Simulation summary

Calculations on the (001) facet of Hg₃O₂Cl₂ in P2₁/c, #14 (t_film = 6.4 Å) with GGA-PBE (remark: doubtful: the cells may differ in a second way, such as a distortion that only some of them made, so their differences needn't come from the stated change) yield an electron affinity of 4.46 eV.
Calculations on a nanosheet of chromium silicon tritelluride (CrSiTe₃) in R3̄, #148 (2-layer) with HSE yield an electron affinity of 4.25 eV.
Calculations on the (101) facet of hafnium(IV) oxide (HfO₂) in P4₂/nmc, #137 (t_film = 11.9 Å) with GGA-PBE yield an electron affinity of 2.63 eV. When HfO2 (phase not stated) is measured, the electron affinity is 2.7 eV.
With GGA-PBE, we obtain for the (112̄0) facet of Hg₄ZnSe₅ in R3m, #160 (t_film = 4.3 Å) an electron affinity of 4.06 eV.
Calculations on the (112̄0) facet of Pb₃S₂Se in P3̄m1, #164 (t_film = 8.6 Å) with GGA-PBE yield an electron affinity of 3.37 eV.
With RPBE+D3(BJ), we obtain for the (111) surface of vacancy-ordered double perovskite Cs2PbCl6 in Fm-3m (12.5 Å film) an electron affinity of 5.33 eV.
With GGA-PBEsol, we obtain for the (11-20) surface of Pb5Se4Te in R-3m (4.4 Å film) an electron affinity of 3.38 eV.
Calculations on a neutral Zr vacancy (next to 2 S and 4 Se) in a sheet of ZrSSe (36-atom cell) with GGA-PBEsol yield an electron affinity of 5.28 eV.
With rev-vdW-DF2, we obtain for a nanosheet of In₃GaSe₃S an electron affinity of 4.73 eV.
With PBE0@PBE, we obtain for a nanosheet of 4H-stannic sulfide in P6₃mc, #186 (4-layer) (remark: doubtful) an electron affinity of 4.80 eV. In the lab, SnS2 (P-3m1) shows an electron affinity of 4.16 eV (single crystal, 300 K, slight surface contamination, possible band bending, XPS and IPES).
Calculations on a (010)-oriented slab of InGaN₂ (thickness t ≈ 12 Å (ordered-cell indices)) with HSE06@PBE yield an electron affinity of 4.43 eV.
With PBEsol+D3(BJ), we obtain for the (101) facet of NaInTe₂ in I4/mcm, #140 (t_film = 10.8 Å) an electron affinity of 3.91 eV.
Calculations on the (112̄0) facet of ScInAl₂N₄ in P3m1, #156 (t_film = 6.6 Å) with r2SCAN+D3(BJ) yield an electron affinity of 3.13 eV.
With PBE+D3(BJ), we obtain for the (112̄0) facet of In₄As₃Sb in P3m1, #156 (t_film = 6.7 Å) an electron affinity of 4.01 eV.
Calculations on a sheet of 3R-WS2 in R3m (2 layers) with vdW-DF yield an electron affinity of 4.18 eV.
Calculations on a nanosheet of In₂Sb₂Se₃Te₃ in Cm, #8 (2-layer) with PBE+D3(BJ) (remark: doubtful) yield an electron affinity of 4.99 eV.